{"formula": "monoclinic C2H5N4O3PZn", "sg": "C2/c", "xc": "r²SCAN+rVV10", "electrons per atom (filled shells, O 2p)": 5.1, "band centre from the valence band top (filled shells, O 2p) [eV]": -2.98, "electrons per atom (filled shells, N 2p)": 4.0, "band centre from the valence band top (filled shells, N 2p) [eV]": -4.53, "electrons per atom (filled shells, H 1s)": 0.6, "band centre from the valence band top (filled shells, H 1s) [eV]": -6.62}